* Ra2BaI3F3 (Cmme, no. 67): r²SCAN volume per atom 30.7 Å³/atom
* Pb5Ta4O15 (C2, no. 5): HSE06, of the electrons alone, at long wavelengths refractive index anisotropy (Δn) 0.098, refractive index n 2.291
* RbMgBO3 (P2_13, no. 198): r²SCAN electron effective mass m* 0.52 m0
* HfNI (Pmmn), start: r²SCAN: G0W0@r²SCAN smallest direct quasiparticle gap from G0W0 on top of r2SCAN 3.29 eV, r2SCAN-based G0W0 direct–fundamental gap difference 0.00 eV
* TaNF (Pmmn, no. 59): r²SCAN+rVV10, for the best-conducting or the mean polarisation lowest plasmon energy (best-conducting or mean polarization) 3.42 eV
* NaMg2Pd2Pt (Cmmm, no. 65): r²SCAN crystallographic density D_x 7.03 g/cm^3, energy relative to the most stable decomposition products 169 meV atom⁻¹, crystal binding energy relative to isolated atoms 3.50 eV per atom, DOS(E_F) 0.34 per eV per atom
* Sc2OsIn (Fm-3m, no. 225): LDA magnetic moment per atom 0.00 μB/atom
* KNaBe2F6 (C2/c, no. 15): r²SCAN+rVV10 crystallographic density D_x 2.69 g/cm^3, energy relative to the most stable decomposition products -3 meV atom⁻¹, crystal binding energy relative to isolated atoms 4.90 eV per atom
* BaIn2Ga2 (I4/mmm): r²SCAN line resistivity at 8 nm linewidth and 300 K (square cross-section, r2SCAN) 48.0 micro-ohm cm
* CsRbAu (C2/m, no. 12): r²SCAN crystallographic density D_x 4.08 g/cm^3, energy relative to the most stable decomposition products 8 meV atom⁻¹, crystal binding energy relative to isolated atoms 1.86 eV per atom, DOS(E_F) 0.64 per eV per atom
* MgSiP2 (P-4m2): HSE06 theoretical VBM–CBM gap 1.49 eV [experiment: MgSiP2 (chalcopyrite, I-42d): band gap = 2.03 eV (298 K, pseudodirect, E perpendicular to c, photoconductivity)]
* CdAlBr4 (P-3, no. 147): LDA E_f -0.91 eV per atom
* Li2MgPd (Fm-3m): r²SCAN E_f -0.29 eV per atom
* Pb3MgNb2O9 (P-3m1, no. 164), gap: HSE06, wavelength: 589, thickness: 500: PBE with spin-orbit coupling, by independent particles and with the shift to HSE06's gap high-frequency dielectric constant in the independent-particle approximation with spin-orbit coupling 6.67
* K2SeBr6 (Fm-3m, no. 225): an independent-particle absorption spectrum (r²SCAN, shifted to HSE06's gap) high-frequency dielectric constant ε_∞ in the independent-particle approximation 5.27, polarization-dependent absorption edge shift 0.00 eV, theoretical absorption onset relative to the band gap 0.24 eV
* Li2SnBi (P4/mmm, no. 123): r²SCAN+rVV10 volume per atom 22.1 Å³/atom
* Bi4SI2 (C2/m, no. 12): r²SCAN+D4 electron effective mass m* 0.16 m0
* LiUO2(BO3) (P-1, no. 2): r²SCAN+rVV10 magnetic moment per atom 0.00 μB/atom
* BeAuScS3 (R-3m), temperature: 300: Boltzmann equation in PET-OMAD, on a structure that the potential relaxed and DFT didn't directionally averaged lattice contribution to the thermal conductivity at room temperature (MLFF + BTE) 6.56 W/(m·K), orientation-averaged phonon thermal conductivity at room temperature excluding phonon-isotope scattering (BTE with MLIP force constants) 6.63 W/(m·K), average fractional linewidth Γ/ω at room temperature from the phonon BTE with an ML potential 3.0 %, off-diagonal fraction κ_OD/κ_L at room temperature (phonon Boltzmann transport, MLFF) 3 %, fractional four-phonon scattering rate Γ_4/Γ_tot of heat-carrying phonons at room temperature from the Boltzmann transport equation (BTE) using an ML interatomic potential 9 %, Λ at κ_cum/κ_L = 0.5 (MLP-based phonon BTE, 300 K) 21.3 nm
* GaPO4 (I-4, no. 82): G0W0@r²SCAN (with r²SCAN's spin-orbit coupling added) theoretical direct QP gap (G₀W₀+SOC) 8.96 eV, smallest vertical gap minus band gap by single-shot GW including spin-orbit effects 0.37 eV
* BeHCO (P-3m1, no. 164): the Bethe-Salpeter equation (on r²SCAN's bands) Bethe-Salpeter binding energy E_b of the first singlet exciton 0.432 eV, exciton singlet–triplet splitting 12.3 meV
* CuGaGe2P4 (I-4, no. 82), temperature: 300: Boltzmann equation in r²SCAN r2SCAN direction-averaged lattice thermal conductivity κ_L at room temperature 50.6 W/(m·K)
* CoRh2IrS6 (R-3, no. 148): r²SCAN largest atom-resolved magnetic moment 2.16 μB, saturation magnetization 0.00 T, Fermi-level spin polarization magnitude 0.0 %, magnetic energy difference ΔE = E_other − E_FM (lowest-energy other order) -24 meV per magnetic atom
* TmCuO3 (R3c, no. 161): derived from VASP (r²SCAN) and from harmonic phonons (PBEsol) harmonic volumetric specific heat at 298 K calculated with PBEsol 3.13 MJ/(m³·K)
* CsMg2Bi2 (I4/mmm, no. 139), wavelength: 1550, thickness: 10: r²SCAN, from the optical spectrum Drude plasma frequency 2.43 eV
* Sr2PI (R-3m, no. 166): HSE06 theoretical VBM–CBM gap 2.26 eV
* Li3MgSn4 (P4/mmm): GGA-PBEsol volume per atom 21.0 Å³/atom
* NaAlSe2 (I-42d, no. 122): r²SCAN crystallographic density D_x 3.30 g/cm^3, energy relative to the most stable decomposition products -61 meV atom⁻¹, crystal binding energy relative to isolated atoms 3.66 eV per atom
* Sc2BiAs (R-3m, no. 166): r²SCAN+rVV10 crystallographic density D_x 6.65 g/cm^3, energy relative to the most stable decomposition products 27 meV atom⁻¹, crystal binding energy relative to isolated atoms 4.72 eV per atom, DOS(E_F) 0.19 per eV per atom
* TlPtSe (P2_13, no. 198): r²SCAN E_f -0.27 eV per atom
* Li2VO3 (C2/m, no. 12): r²SCAN E_f -2.52 eV per atom
* Cu2ZrSI4 (I4/m, no. 87): r²SCAN+rVV10 crystallographic density D_x 5.39 g/cm^3, energy relative to the most stable decomposition products 141 meV atom⁻¹, crystal binding energy relative to isolated atoms 3.52 eV per atom